Computed values

With r2SCAN+rVV10, we obtain for rhombohedral Rb2HTeI [R3m] a cell volume per atom of 39.9 Å^3/atom.

Calculations on tetragonal GaAsSe4 [I-4] with r2SCAN+rVV10 yield a cell volume per atom of 26.7 Å^3/atom.